Computed values

compound	symmetry	theory	result
Pt5Ga3	Cmmm, #65	r2SCAN meta-GGA	nearest-neighbour Pt–Ga distance 2.51 Å
TaSiAs	P4/nmm	r2SCAN meta-GGA	Ta 5d partial density of states at the Fermi level per eV per Ta atom 0.42; Si 3p partial density of states at the Fermi level per eV per Si atom 0.066; As 4s partial density of states at the Fermi level per eV per As atom 0.025; As 4p partial density of states at the Fermi level per eV per As atom 0.16
Ba2Pd2Ga	Immm, #71	r2SCAN meta-GGA	volume-normalised absorption cross-section of a small spherical particle in water over 400–700 nm 24 μm²/μm³; volume-normalised absorption cross-section of a small spherical particle in water over 700–1350 nm 6.3 μm²/μm³
Sr3WO6	R-3	r2SCAN shifted to the HSE06 gap	long-wavelength refractive index 1.92; clamped-ion dielectric permittivity ε(∞) 3.70; n at 589 nm 1.97; long-wavelength birefringence 0.021; birefringence Δn at 589 nm 0.022; Abbe number V_d 28
Mg6InGa5	Immm, #71	r2SCAN meta-GGA	plasma frequency ω_p 8.82 eV; Fermi velocity v_F (rms) 13.3 ×10⁵ m/s; ρ_0 × λ 8.84 ×10⁻¹⁶ Ω m²; ω_p,min 8.18 eV; Drude plasma energy (maximum over directions) 9.18 eV; product of resistivity and electron mean free path along the most favourable axis 8.35 ×10⁻¹⁶ Ω m²
SrBi5O9	P1, #1	r2SCAN+rVV10	plasma frequency ω_p 1.53 eV; Fermi velocity v_F (rms) 5.85 ×10⁵ m/s; ρ_0 × λ 123 ×10⁻¹⁶ Ω m²; ω_p,min 0.07 eV; Drude plasma energy (maximum over directions) 2.62 eV; product of resistivity and electron mean free path along the most favourable axis 41.8 ×10⁻¹⁶ Ω m²
ZrNb4	C2/m, #12	r2SCAN meta-GGA	interband imaginary permittivity ε″ at 3 eV 17; interband imaginary permittivity ε″ at 5 eV 17
CdSc2S4	Fd-3m, #227	r2SCAN meta-GGA	G-modulus 26.8 GPa; Young's modulus E 72.1 GPa; Poisson's ratio ν 0.34; ρ 3.51 g/cm3; bulk modulus 76.8 GPa; universal anisotropy factor A_U 0.80